Simulation summary

Task: estimate the hybrid DFT (HSE06) result for substitutional Li on the W site in α-tungsten trioxide in P4/ncc (sublattice concentration 1/8).
Answer: calculated largest energy gap near the Fermi level 2.283 eV, calculated energy of the lowest unoccupied state relative to the highest occupied state 0.000 eV and largest on-site spin moment 0.807 Bohr magnetons
Measurements on undoped WO3 (phase not stated) find a band gap of 2.7 eV (indirect, approximate).

Task: estimate the DFT (r2SCAN) result for Ag2V3S6Te(10-10) surface in P-62m (film 9.4 angstroms in thickness).
Answer: average nearest-neighbor distance ⟨d_NN⟩ 2.360 Å, separation of the film's two opposite outermost atomic planes 8.237 Å and shortest nearest-neighbor distance 2.177 Å

Q: What does DFT (r2SCAN) give for MgPb2S2Se in P-3m1?
A: The CBM effective mass is 0.29 m_e.

Q: What does DFT (PBEsol) give for CsInBr3(110) surface in Fm-3m (film 8.0 angstroms in thickness)?
A: The calculated direct gap E_g,dir is 2.001 eV.

Q: What does hybrid DFT (HSE06) give for CuAg4Au3Al in Cm?
A: The ΔH_f is -0.10 eV/atom.

Task: estimate the DFT (r2SCAN) result for Tl2HgSe2(010) surface in Pbam (film 11.4 angstroms in thickness).
Answer: calculated direct gap E_g,dir 1.609 eV

Q: What does DFT (r2SCAN) give for substitutional Si on the Ga site in RuPdGaAl in F-43m (sublattice concentration 1/8)?
A: The lattice constant a is 6.020 Å, the mean dopant–neighbour distance over the 8 closest atoms is 2.555 Å and the volumetric strain based on volume per atom is -0.333 %.

Q: What does MGGAC give for TiNbC in R-3m?
A: The DOS near E_F (about ±0.4 eV) is 0.617 states/eV per atom.